Computed values

monoclinic Ba$_{2}$NdRuO$_{6}$ in C2/m, No. 12, temp. 300 K / r2SCAN meta-GGA / cubic anharmonic force as a percentage of the harmonic force at classical thermal displacements: 15 / 4ph percentage of the scattering rate of heat-carrying modes: 19 / coherences' conductivity κ$_{C}$ as a percentage of total lattice thermal conductivity: 18